Fe-Ir compound Fe₁₃Ir₃ (P4/mmm) by DFT (r2SCAN) -> formation energy -0.1 eV/atom
SnGeSe2 (Pmc21) by r²SCAN+rVV10 -> bulk modulus 30 GPa